First-principles data

Within PBE+D3(BJ), Bi2Sb2Se3STe2 (space group Pm) is found to have a formation energy referenced to the R3m phases of BiSbSe2Te and BiSbS2Te of 2.003 meV per atom.